First-principles data

DFT (r2SCAN) predicts that neutral antisite Pd on the Ni sublattice (Pd_Ni) in Ni₄PdSc in No. 216 (pure-element reservoirs, 24-atom supercell) has a formation energy of 0.0 eV.
hybrid DFT (HSE06) predicts that a neutral Ru-site vacancy (V_Ru) in RuNbK₂O₆ in No. 225 (pure-element reservoirs, 40-atom supercell) (remark: doubtful: it includes the strain energy of another functional's geometry) has a formation energy of 10.0 eV.
r2SCAN+rVV10 gives neutral antisite Ta on the Pt sublattice (Ta_Pt) (next to 3 S and 3 Se) in Pt₂TaS₂Se₄ in No. 156 (pure-element reservoirs, 36-atom supercell) (remark: doubtful: it includes the strain energy of another functional's geometry) a formation energy of -1.0 eV.
DFT (r2SCAN) gives neutral antisite Se on the S sublattice (Se_S) (site 3 of 3) in Pb₂Mg₂S₃Se in No. 6 (pure-element reservoirs, 32-atom supercell) a formation energy of 0.3 eV.
PET-OMat-S (machine-learned potential) gives a neutral N vacancy (5-fold site) in Ba2VN3 in Cmcm (36-atom cell, from the pure elements) a formation energy of 2.4 eV.
DFT-PBEsol predicts that a neutral Sb vacancy (4-fold site) in Ba2ScPd4Sb3 in P-4m2 (30-atom cell, from the pure elements) has a formation energy of 4.0 eV.
PET-OMat-S (machine-learned potential) gives neutral antisite Ag on the In sublattice (Ag_In) (site 1 of 2) in In₃AgAu₁₂ in No. 38 (pure-element reservoirs, 32-atom supercell) a formation energy of 0.3 eV.
DFT (LDA) gives neutral H at an interstitial site (Hᵢ) in SnSi₅ in No. 156 (36-site supercell, μ_Sn at the Sn-rich limit) (remark: doubtful: it includes the strain energy of another functional's geometry) a formation energy of 1.1 eV.